{"formula": "tetragonal (P42/nmc) HfO2 with Y on 6.25% of the cation sites, Gd on 6.25% of the cation sites and compensating vacancies on 3.12% of the O sites", "case": "stress-free, one quasi-random Hf28Y2Gd2O62 cell", "xc": "LDA", "remark": "the same calculation in r2SCAN+rVV10 missed its lab check; the tetragonal cell is distorted, and is tetragonal only on average", "energy relative to the polar Pca21 phase [meV per formula unit]": -26.6}
{"formula": "anatase titanium dioxide", "case": "point defect Ni_i, in the lowest-energy configuration along its migration path", "xc": "HSE06", "remark": "a rival form or path lies close; the supercell may bias an open shell's anisotropy; not checked against measurements", "lowest principal value of the elastic dipole (positive if it expands the crystal) (charge +2, Fermi level at the valence band top) [eV]": 6.1, "middle principal value of the elastic dipole (positive if it expands the crystal) (charge +2, Fermi level at the valence band top) [eV]": 11.8, "highest principal value of the elastic dipole (positive if it expands the crystal) (charge +2, Fermi level at the valence band top) [eV]": 14.0}
{"formula": "ruthenium at the Σ9 (221)[1-10] symmetric tilt grain boundary in fcc iridium", "case": "one impurity atom per 0.89 nm²", "xc": "r2SCAN", "remark": "only its sign was checked against measurements", "Rice-Wang change in the work of separation per solute atom (negative if embrittling) (solute at its most stable site on either fracture surface) [eV]": -0.07, "change in the work of separation per area (solute at its most stable site on either fracture surface) [J/m²]": -0.01}
{"formula": "diamond-cubic Ge", "sg": "Fd-3m", "case": "Ga on Ge's site next to interstitial O, at the measured lattice, charge -1, atom: O with 2 Ge at 1.79 to 1.81 Å, part of the defect", "xc": "r2SCAN", "Bader charge of O (ground state) [e]": -1.21}
{"formula": "gas-phase dissociative electron attachment e⁻ + LaCp2(SH) → LaCp(SH) + Cp⁻", "xc": "r2SCAN-D4//ωB97X-D3(BJ)", "remark": "not checked against measurements", "thermochemical threshold energy at 0 K [eV]": 2.50}
{"formula": "4H-silicon carbide", "sg": "P6_3mc", "case": "Vac_C-F_C, both on k sites of C, spin moment 0 μB in charge state +1 and 1 μB in charge state 0, metastable in charge state +1", "xc": "DD-r2SCAN", "remark": "such values missed their lab check", "vertical emission energy if radiative (electron capture at charge +1) [eV]": 0.76, "vertical photoionization energy (electron release from charge 0) [eV]": 2.09, "vertical emission energy if radiative (hole capture at charge 0) [eV]": 1.41, "vertical photoionization energy (hole release from charge +1) [eV]": 2.74}
{"formula": "SiH3Cl* → SiH2Cl* + H* on the Si-terminated TaSi2(10-12) surface with 3.9 N(CH3)2/nm² preadsorbed", "case": "in-plane cell area 1.53 nm²", "xc": "rev-vdW-DF2", "remark": "not checked against measurements; a pose with a barely broken bond is lower; an adsorbed state may be short-lived; the surface itself rearranges; the layer rearranges into a higher form than its reference, and a lower one may exist", "reaction energy (each species adsorbed separately) [eV]": -0.48}
{"formula": "hexagonal lanthanum oxide", "case": "N_O-N_O, charge +2, spin 1, on the O site with 6 La at a mean 2.73 Å and the O site with 4 La at a mean 2.39 Å, about Cs symmetry, nucleus: La with 6 O at 2.32 to 2.83 Å and 2 N at 2.61 to 2.93 Å, 2.93 Å from the atom with the most spin", "xc": "r2SCAN on HSE06 geometries", "remark": "the isotropic part lacks core polarization", "isotropic ¹³⁹La hyperfine coupling a [MHz]": 3.18, "axial ¹³⁹La hyperfine coupling b (A∥ = a + 2b) [MHz]": 5.03}
{"formula": "monoclinic hafnium oxide", "case": "Cu_i-Ba_Hf, charge 0, spin 1/2, about C1 symmetry, nucleus: Hf with 7 O at 2.06 to 2.22 Å and 1 Cu at 2.55 Å, 2.55 Å from the atom with the most spin", "xc": "DD-PBE0 on HSE06 geometries", "net spin on the atom (in its Voronoi cell) [electrons]": -0.005}
{"formula": "amorphous In-Ga-O with In:Ga = 1:5", "case": "O atom (bonded to 1 In and 2 Ga; 3.63 Å from the defect) (the lower in coupling of 2 such) at an O vacancy (charge 0; the missing O was bonded to 3 Ga; nearest metals Ga at 1.4 Å, Ga at 1.6 Å, Ga at 2.8 Å, Ga at 3.2 Å and Ga at 3.4 Å)", "xc": "HSE06 on r2SCAN geometries", "remark": "such values missed their lab check; a learned potential made the glass", "quadrupole coupling C_Q of ¹⁷O [MHz]": -3.62}
{"formula": "amorphous-phase Zn2SiO4", "case": "reaction Zn-O + H2 → Zn-H + H-O of one molecule with one Zn-O bond, at one 3.36 Å bond chosen for a low-lying TS, where the attacked Zn has 3 O neighbors and the leaving O has 1 Si and 2 Zn, at 65°, 113° and 139° to the bond", "xc": "PBE0-D3(BJ) on r2SCAN+rVV10 geometries", "remark": "the same calculation in r2SCAN+rVV10 missed its lab check on reaction energies; a learned potential made the glass; other bonds change too; the search is unsure in glasses with a metal; reducing the cations instead may be far more favourable; the attacked bond doesn't fully break; counted from a lower form of the glass", "reaction energy (from the free gas and the empty glass, negative if favourable) [eV]": -0.62}
{"formula": "hexagonal niobium nitride", "sg": "P-6m2", "case": "Sb diffusing by the vacancy mechanism, on the N sublattice, in a pair with one N vacancy", "xc": "r2SCAN", "remark": "a structure wasn't relaxed in its final electronic state", "Bader charge of Sb (at the transition state) [e]": -0.71, "magnetic moment of Sb (at the transition state) [μB]": 0, "relaxation volume (at the transition state) [Å³]": 23.3, "shortest Sb-Nb distance (at the transition state) [Å]": 2.44, "shortest Sb-N distance (at the transition state) [Å]": 2.96}
{"formula": "C2H5 adsorbed on Al/Cu-terminated θ-CuAl2(101)", "xc": "r2SCAN+rVV10//rev-vdW-DF2", "remark": "the same calculation in rev-vdW-DF2 missed its lab check", "formation energy (against CH4(g) and H2(g)) [eV]": 0.95}
{"formula": "Si(100)-2×1 surface saturated with H–Si–Si–OH dimers, all oriented the same way within a row", "case": "surface O atom (bonded to H and Si, and to Ti of the adsorbate; donating an H bond to O; level with the adsorbate-free surface's top heavy atom) beside intact adsorbed TiBr4, adsorption density 0.85 nm⁻²", "xc": "r2SCAN+rVV10", "remark": "the surface is metastable, as it has a lower form", "bond length O-H [Å]": 0.98, "bond length O-Si [Å]": 1.73, "bond length O-Ti (to the adsorbate) [Å]": 2.17, "hydrogen-bond length from H to its acceptor (donated to O) [Å]": 1.96}
{"formula": "reaction HfCp2(NH)Cl2* → HfCp2Cl2* + NH* on Hf/N-terminated HfN(100)", "xc": "optB88-vdW//rev-vdW-DF2", "remark": "this method puts whole depositions too far uphill", "reaction energy (each species adsorbed separately) [eV]": 1.37}
{"formula": "reaction Rh(MeCp)(chd)* + O* → Rh(MeCp)* + cyclo[CH(O)CHCH2CH2CHCH]* on Rh(100)", "case": "chd: 1,3-cyclohexadiene", "xc": "harmonic transition-state theory on RPBE//rev-vdW-DF2", "remark": "a ligand is bound by another atom than usual; an adsorbate's ring lies on the surface, and has nearly left its metal; the path may rise further; only an estimate, as no saddle converged", "log10 of the backward rate constant in s⁻¹ (300 °C, per site at unit coverages)": -3.4}
{"formula": "clean Al(111)", "case": "ordered monolayer of the amine C6H7N (R-NH2 → RNH2*, R = phenyl), grafting density 4.15 molecules/nm², 2 per simulation cell", "xc": "rev-vdW-DF2", "remark": "not checked against measurements; a thicker slab binds a little more weakly; not every molecule is bonded to the surface", "reaction energy per molecule (from the uncoated surface and the gas, negative if favourable) [eV]": -0.90, "reaction energy per area (from the uncoated surface and the gas, negative if favourable) [eV/nm²]": -3.7}
{"formula": "m-zirconia", "case": "vanadium atom occupying a Zr lattice site, charge +2, spin 1/2, about C1 symmetry, nucleus: V with 6 O at 1.71 to 2.35 Å, part of the defect, 2.86 Å from the atom with the most spin", "xc": "PBEsol on HSE06 geometries", "remark": "a lower, rearranged state exists", "net spin on the atom (in its Voronoi cell) [electrons]": -0.009}
{"formula": "β-gallium oxide", "sg": "C2/m", "case": "Ti_Ga-Li_Ga, lowest formation energy configuration for each q", "xc": "HSE06", "remark": "the supercell may bias an open shell's anisotropy; not checked against measurements", "lowest principal value of the elastic dipole (positive if it expands the crystal) (charge +1, Fermi level at the valence band top) [eV]": 0.1, "middle principal value of the elastic dipole (positive if it expands the crystal) (charge +1, Fermi level at the valence band top) [eV]": 4.0, "highest principal value of the elastic dipole (positive if it expands the crystal) (charge +1, Fermi level at the valence band top) [eV]": 9.4}
{"formula": "periclase (magnesium oxide)", "case": "point defect Vac_Mg, spin magnetic moments of 1 and 0 μB in charge states -1 and -2, respectively", "xc": "HISS", "remark": "such values missed their lab check", "relaxation energy (charge -1, from the geometry of charge -2) [eV]": 1.34, "Huang Rhys factor (charge -1, from the geometry of charge -2)": 21, "effective phonon energy (charge -1, along the -1/-2 configuration coordinate) [meV]": 56, "relaxation energy (charge -2, from the geometry of charge -1) [eV]": 1.66, "Huang Rhys factor (charge -2, from the geometry of charge -1)": 24, "effective phonon energy (charge -2, along the -1/-2 configuration coordinate) [meV]": 64}
{"formula": "gas-phase ion-pair formation e⁻ + MnCp(CO)(CNMe) → MnCp(CO)⁺ + CNMe⁻ (as loosely held pieces) + e⁻", "case": "CNMe: methyl isocyanide", "xc": "r2SCAN-D4//ωB97X-D3(BJ)", "remark": "not checked against measurements; a ground state's spin is unsure", "thermochemical threshold energy at 0 K [eV]": 8.20}
{"formula": "a-In–Ga–Zn–O with cation ratio In:Ga:Zn = 1:3:2", "case": "Ga atom (bonded to 4 O; 3.94 Å from the defect) at an O vacancy holding one H (charge +1; as H on metal; the missing O was bonded to 2 In and 1 Ga; nearest metals In at 1.9 Å, In at 2.1 Å, Ga at 2.8 Å, Zn at 3.3 Å and Ga at 3.4 Å)", "xc": "r2SCAN", "remark": "not checked against measurements; a learned potential made the glass; without the cell's charged background, about 0.2 eV higher per unit of positive charge; with the core hole its sign may differ", "initial-state Ga 1s binding-energy shift (relative to its element's mean in the defect-free film) [eV]": -0.35, "initial-state Ga 1s binding-energy shift (relative to the same atom without the defect) [eV]": 0.04}
{"formula": "the reaction Hf(CH3)2* → Hf(CH3)* + CH3* on Si-terminated HfSi(210) (axes b < c < a)", "xc": "harmonic transition-state theory on r2SCAN+rVV10//rev-vdW-DF2", "remark": "the same calculation in rev-vdW-DF2 missed its lab check on barriers", "log10 of the forward rate constant in s⁻¹ (200 °C)": -4.4, "log10 of the forward rate constant in s⁻¹ (300 °C)": -1.4, "log10 of the forward rate constant in s⁻¹ (400 °C)": 0.6, "log10 of the backward rate constant in s⁻¹ (300 °C, per site at unit coverages)": 9.5}
{"formula": "SiO2 on Si(001)", "case": "Si atom (bonded to 1 H at 1.49 Å and 3 Si at 2.31 to 2.53 Å; 3.9 Å from the defect's centre; 0.9 Å into the Si from the interface) at a regular Si-Si bond with added H (charge -1; 0.3 Å into the amorphous SiO2 from the interface) in a stack", "xc": "r2SCAN ΔSCF on HSE06 geometries", "remark": "atoms' shifts narrowly missed their lab check; one small model of the interface; the passivant doesn't stay bonded at the defect; the frozen core made Si's shifts 12% too large in test molecules", "core-level Si 2p binding-energy shift (relative to the mean line inside the Si without the defect) [eV]": -1.03}
{"formula": "gas-phase electron-impact dissociative ionization Cr(C6H6)(CO)2 + e⁻ → CO⁺ + Cr(C6H6)(CO) + 2e⁻", "xc": "B2GP-PLYP-D3(BJ)//ωB97X-D3(BJ)", "remark": "not checked against measurements; a ground state's spin is unsure; spin-contaminated", "thermochemical threshold energy at 0 K [eV]": 15.59}
{"formula": "polar Pca2₁ HfO2 containing Gd on 12.5% of cation sites together with compensating O-site vacancies on 3.12% of O sites", "case": "0% biaxially strained (111) film, disorder represented by a single Hf28Gd4O62 SQS, concerted polarization flip, polar and spacer layers exchanging roles", "xc": "r2SCAN+rVV10", "remark": "4f levels left out", "volume per cation site (at the transition state) [Å³]": 33.98, "calculated band gap (at the transition state) [eV]": 4.34}
{"formula": "single Pt adatom on bare C54-TiSi2(001)", "case": "reacted surface configurations included", "xc": "RPBE", "remark": "the same calculation in r2SCAN+rVV10 missed its lab check; it reacts with the surface, and a lower structure may well be missing; the thin slab distorts; the surface is metastable, as it has a lower form", "binding energy against the free atom (positive if bound) [eV]": 5.76}
{"formula": "densified amorphous SiO2", "case": "reaction Si-O + HCl → Si-Cl + H-O of one molecule with one Si-O bond, at one 1.65 Å bond picked for a low product, with the attacked Si bonded to 4 O, and the leaving O to 2 Si at an angle of 123° to the bond", "xc": "rev-vdW-DF2 on r2SCAN+rVV10 geometries", "remark": "not checked against measurements; the glass is a bond-switching model", "energy of the molecule beside the bond before it reacts (relative to the free gas and the empty glass) [eV]": 0.62}
{"formula": "RhH(CO)4 + PH3 → Rh(PH2)(CO)4 + H2 (gas-phase protonolysis)", "xc": "PBE0-D3(BJ) on a saddle from the learned potential OrbMol-v2", "remark": "not checked against measurements; DFT didn't confirm this saddle", "transition-state electronic energy relative to the separated reactants (singlet path) [kJ/mol]": 295.2}
{"formula": "Al2O3 on the As-terminated In0.5Ga0.5As(001) surface", "case": "As atom (bonded to 1 H at 1.52 Å, 1 Ga at 2.45 Å and 2 In at 2.60 to 2.61 Å; bonded to the added H; 9.4 Å into the In0.5Ga0.5As from the other interface) at As on Ga's site with added H (charge +1; 8.8 Å into the In0.5Ga0.5As from the interface) in a stack", "xc": "PBEsol ΔSCF on HSE06 geometries", "remark": "atoms' shifts narrowly missed their lab check; one small model of the interface; the alloy is an ordered stand-in", "core-level As 3d binding-energy shift (relative to the mean line inside the In0.5Ga0.5As without the defect) [eV]": 0.04, "initial-state part of the As 3d shift (relative to the mean line inside the In0.5Ga0.5As without the defect) [eV]": -0.07, "final-state (screening) part of the As 3d shift (relative to the mean line inside the In0.5Ga0.5As without the defect) [eV]": 0.11}
{"formula": "corundum (alumina)", "case": "Mg_Al-C_O, charge 0, spin 1/2, about C1 symmetry, nucleus: Al with 5 O at 1.87 to 1.98 Å and 1 C at 1.94 Å, 1.94 Å from the atom with the most spin", "xc": "r2SCAN on HSE06 geometries", "remark": "the isotropic part lacks core polarization", "isotropic ²⁷Al hyperfine coupling a [MHz]": -42.2, "axial ²⁷Al hyperfine coupling b (A∥ = a + 2b) [MHz]": -0.64}
{"formula": "cubic In2O3 (space group Ia-3) in which H replaces 1.04% of the O atoms (4.8×10²⁰ cm⁻³)", "case": "regularly spaced neutral dopants, constrained to the pristine r2SCAN cell, no SO coupling", "xc": "r2SCAN", "remark": "the same calculation in HSE06 missed its lab check", "rise of the absorption edge (undoped host with as many electrons in rigid bands) [eV]": 0.854, "optical effective mass (undoped host with as many electrons in rigid bands) [m_e]": 0.329, "unscreened plasma energy (undoped host with as many electrons in rigid bands) [eV]": 1.41}